Simulation summary

Be2PN3 (Cmc2_1), As-for-N substitution (As_N) (next to 3 Be and 1 P), 1 of 18 replaced by mBEEF (remark: doubtful: it includes the strain energy of another functional's geometry) => ΔE_sub 6.76 eV